Computed values

[r²SCAN+rVV10] Pb2Bi2O4Se in I4/mmm, tetragonal: formation energy per atom = -1.18 eV per atom